{"formula": "6-layer MoS2 stacked AbA BcB AbA BcB CaC BcB from bottom to top", "case": "stacking listed bottom to top, anions in uppercase", "xc": "r2SCAN+rVV10", "remark": "not checked against measurements", "average electrostatic potential at the atoms of layer 5 relative to those of layer 4 (layers numbered from the bottom) [mV]": -55.3, "interlayer charge transfer (electrons moving from layer 4 up to layer 5) [×10¹² cm⁻²]": 1.77, "average electrostatic potential at the atoms of layer 6 relative to those of layer 5 (layers numbered from the bottom) [mV]": 45.4, "interlayer charge transfer (electrons moving from layer 5 up to layer 6) [×10¹² cm⁻²]": -1.68}
{"formula": "monoclinic HfO2", "case": "Sc–W defect pair (ScHf–WHf), charge +2, spin 1/2, about C1 symmetry, nucleus: W with 7 O at 1.85 to 2.25 Å, part of the defect, 3.66 Å from the atom with the most spin", "xc": "hybrid DFT (HSE06)", "remark": "transition-metal guests' couplings missed their lab check; the PAW potential made test molecules' isotropic parts too large; the isotropic part lacks core polarization; in a test radical the isotropic part was over 25% off the all-electron value", "smallest-magnitude principal value of A(¹⁸³W) [MHz]": -0.71, "¹⁸³W A-tensor principal component with the second-largest absolute value [MHz]": -0.97, "¹⁸³W principal hyperfine coupling constant of largest magnitude [MHz]": -1.17}
{"formula": "pyridine adsorbed on Ge(110), with one H on each top Ge atom", "case": "intact molecule, surface coverage 0.74 nm^-2", "xc": "ωB97M-V//r2SCAN+rVV10", "remark": "not checked against measurements", "adsorption energy E_ads (negative = exothermic) [eV]": -0.43}
{"formula": "Ir", "sg": "#225", "case": "(111) cleavage through a layer of substitutional As on Ir sites, As coverage 3.91 atoms nm⁻² or 1 per 4 primitive 1×1 cells, no net cell charge, cleavage through a 2.22 Å interlayer gap", "xc": "PBEsol on rescaled r2SCAN geometries", "remark": "not checked against measurements", "relaxed W_sep (total for the two surfaces) [J/m^2]": 4.29}